Formula & Symmetry & Case & Functional & Result \\
\hline
trigonal WTaN & P3m1, #156 & - & PET-OMAD-S (machine-learned potential) & elastic modulus C44 99.47 GPa; Voigt-Reuss-Hill Poisson ratio ν_VRH 0.369; vL (polycrystal) 5.003 km s⁻¹; isotropic aggregate VS 2.281 km s⁻¹; Debye temperature derived from elastic moduli 329.2 K \\
InCdPSe & - & (11-20)-oriented film, ~8 Å thick, indexed on the ordered crystal's axes, outermost P replaced by Sb & r²SCAN & IP 5.3 eV \\